crystal & symmetry & method & volume [Å^3/atom] \\
\hline
WNi6Al & P4/mmm & r²SCAN & 11.3 \\
CuTiO3 & P-1 & r²SCAN+U & 10.5 \\
TmRuZn & Pnma & r²SCAN & 17.9 \\
Hf4CoN2 & Cmcm & r²SCAN & 14.4 \\
Ti2Nb8Mo & C2/m & r²SCAN & 17.6 \\
ScGa(BO3)2 & R-3 & HSE06 & 9.3 \\
BiRhS & P213 & r²SCAN+rVV10 & 19.5 \\
ScNiCu2 & R-3m & r²SCAN & 13.7 \\